wurtzite AlN (space group P63mc), Gd on Al's site, neutral, 1e20 defects/cm³, averaged over directions
functional: HSE06 (partly with r²SCAN force constants) + T-matrix and Boltzmann transport
remark: the same calculation in r2SCAN missed its lab check
lattice thermal conductivity at 300 K with a boundary scattering length of 20 nm: 28.7 W/mK
lattice thermal conductivity at 300 K with a boundary scattering length of 100 nm: 57.6 W/mK
lattice thermal conductivity at 300 K with a boundary scattering length of 1000 nm: 82.6 W/mK

zinc-blende GaP (space group F-43m), Mg on Ga's site, charge -1, no free-carrier scattering, 1e20 defects/cm³
functional: r²SCAN + T-matrix and Boltzmann transport
remark: this method missed its lab check on dopants that give free carriers; the defect's scattering is probably a little low
lattice thermal conductivity at 300 K with a boundary scattering length of 20 nm: 7.02 W/mK
lattice thermal conductivity at 300 K with a boundary scattering length of 100 nm: 16.6 W/mK
lattice thermal conductivity at 300 K with a boundary scattering length of 1000 nm: 35.5 W/mK

4H-SiC, magnesium substituting for carbon (Mg_C), polytype 4H, Mg relaxed away from the quasi-cubic C position, defect charge +2, 2 unpaired electrons, 1×10²⁰ defects per cm³, phonon scattering by carriers excluded
functional: PBEsol (partly with r²SCAN force constants) + T-matrix and Boltzmann transport
remark: the same calculation in r2SCAN missed its lab check on dopants that give free carriers; the defect's scattering is probably a little low; leaves out scattering by the defect's spin or reorientation; may not be converged in the phonon mesh; from a small supercell, whose images affect the defect strongly
lattice thermal conductivity perpendicular to the c axis at 300 K: 141 W/mK
phonon thermal conductivity parallel to the c-axis at T = 300 K: 140 W/mK

α-Al2O3, magnesium substituting for aluminum (Mg_Al), -1 charge state, 1 × 10²⁰ defects per cm³, excluding scattering by free carriers, isotropic average
functional: PBEsol (partly with r²SCAN force constants) + T-matrix and Boltzmann transport
remark: the same calculation in r2SCAN missed its lab check on dopants that give free carriers; the defect's scattering is probably a little low
phonon thermal conductivity at 300 K with defect-induced force-constant changes but no mass difference: 35.0 W/mK

cubic BN, interstitial nickel (Ni_i), q = +2, 2 unpaired spins, without phonon-carrier scattering
functional: HSE06 (partly with r²SCAN force constants) + T-matrix and Boltzmann transport
remark: the same calculation in r2SCAN missed its lab check on dopants that give free carriers; the defect's scattering is probably a little low; leaves out scattering by the defect's spin or reorientation
κ_lat(300 K) at a defect concentration of 1×10¹⁷ cm⁻³: 898 W/mK
κ_L at 300 K with 1 × 10¹⁸ defects/cm³: 849 W/mK
lattice thermal conductivity κ_l (300 K, 1e19 defects/cm³): 627 W/mK
k_ph (300 K, defect conc. 1e20 cm⁻³): 274 W/mK

zinc-blende Ge0.5Si0.5, niobium substituting for germanium (Nb_Ge), 1×10²⁰ cm⁻³ of off-center niobium in the +1 charge state, ordered host model, no scattering by free electrons or holes
functional: r²SCAN + T-matrix and Boltzmann transport
remark: this method missed its lab check on dopants that give free carriers; the real, disordered material conducts heat much less well
lattice thermal conductivity at 300 K with a boundary scattering length of 20 nm: 7.37 W/mK
lattice thermal conductivity at 300 K with a boundary scattering length of 100 nm: 14.2 W/mK
lattice thermal conductivity at 300 K with a boundary scattering length of 1000 nm: 25.0 W/mK

zinc-blende BP (space group F-43m), Mo on B's site, charge -1, no free-carrier scattering
functional: PBEsol (partly with r²SCAN force constants) + T-matrix and Boltzmann transport
remark: the same calculation in r2SCAN missed its lab check on dopants that give free carriers; from a small supercell, whose images affect the defect strongly
κ_lat(300 K) at a defect concentration of 1×10¹⁷ cm⁻³: 488 W/mK
κ_L at 300 K with 1 × 10¹⁸ defects/cm³: 446 W/mK
lattice thermal conductivity κ_l (300 K, 1e19 defects/cm³): 316 W/mK
k_ph (300 K, defect conc. 1e20 cm⁻³): 135 W/mK
lattice thermal conductivity at 300 K for a defect concentration of 1 × 10²¹ cm⁻³: 41.3 W/mK

rhombohedral Ga1 In1 O4 Zn1 (space group R3m), lithium substituting for gallium (Li_Ga), orientationally averaged, ordered configuration, -2 charge state, without scattering by free carriers
functional: PBEsol (partly with r²SCAN force constants) + T-matrix and Boltzmann transport
remark: the same calculation in r2SCAN missed its lab check on dopants that give free carriers; the defect's scattering is probably a little low; the real, disordered material conducts heat much less well
κ_lat(300 K) at a defect concentration of 1×10¹⁷ cm⁻³: 23.2 W/mK
κ_L at 300 K with 1 × 10¹⁸ defects/cm³: 23.2 W/mK
lattice thermal conductivity κ_l (300 K, 1e19 defects/cm³): 22.7 W/mK
k_ph (300 K, defect conc. 1e20 cm⁻³): 19.9 W/mK
lattice thermal conductivity at 300 K for a defect concentration of 1 × 10²¹ cm⁻³: 12.3 W/mK